Calculated properties

crystal, symmetry, case, functional, calculated band gap [eV]
TiMoN2, P-3m1, "(10-10) surface, d_slab = 9.9 Å", DFT (PBE), 0.00